Computed values

[rev-vdW-DF2] SiH2OH adsorbed on the Si-terminated (112) surface of tetragonal WSi2 (remark: this method missed its lab check; some starts fell apart, so it may be short-lived): formation energy (against H2O(g), SiH4(g) and H2(g)) = -1.70 eV
[RPBE//rev-vdW-DF2] SiCl adsorbed on the Co/Si termination of CoSi(100) (remark: the same calculation in rev-vdW-DF2 missed its lab check): formation energy (against SiH4(g), HCl(g) and H2(g)) = -0.83 eV
[HISS] interstitial hydrogen near the interface between amorphous Al2O3 and the underlying amorphous InGa3Zn2O8, 4.1 Å inside a-Al2O3 from interface 2, coordinated by 1 O (q = +1) or 2 Al (q = -1), E_F = E_V of a-InGa3Zn2O8, H2 molecule reference (remark: one site in one model; not checked against measurements): formation energy (charge +1) = -3.63 eV
[r2SCAN+rVV10//rev-vdW-DF2] tmm adsorbed on Mo(111), tmm: trimethylenemethane (remark: the same calculation in rev-vdW-DF2 missed its lab check): formation energy (against CH4(g) and H2(g)) = 2.46 eV
[optB88-vdW//rev-vdW-DF2] Al(CH3)2 on Al-terminated RuAl(100) (remark: the same calculation in rev-vdW-DF2 missed its lab check): formation energy (against Al(s), CH4(g) and H2(g)) = 0.69 eV
[HISS] +2 charged peroxide defect (self-trapped holes) in amorphous InGaZnO4 with a low density of 5.53 g cm⁻³, on atoms within a few Å of an O site at the top of the valence band, originally bonded to Ga at 2.00 Å, Zn at 2.06 Å, In at 2.08 Å, In at 2.16 Å, Fermi level at the conduction band minimum, against the perfect film (remark: a learned potential made the glass; not checked against measurements, and a related check on crystals missed; one site in one model; includes a lasting rearrangement of the glass): formation energy (charge +2) = 4.85 eV
[DD-PBE0] F-doped amorphous Ga-Zn-O (one F_O, Ga:Zn = 2:1), O site, d(O–Ga) = 1.80, 1.84 Å and d(O–Zn) = 2.13 Å in the pristine structure, E_F = E_CBM, chemical potentials from ½F2 and ½O2 (remark: a learned potential made the glass; not checked against measurements; one site in one model): formation energy (charge +1) = 0.08 eV
[hybrid DFT (HSE06)] F_O in amorphous In-Ga-Zn-O (In:Ga:Zn = 5:1:6), E_F = E_CBM, chemical potentials from ½F2 and ½O2, O site with In–O bonds of 2.03 and 2.09 Å and Zn–O bonds of 2.05 and 2.44 Å before substitution (remark: a learned potential made the glass; not checked against measurements; one site in one model): formation energy (charge +1) = -1.48 eV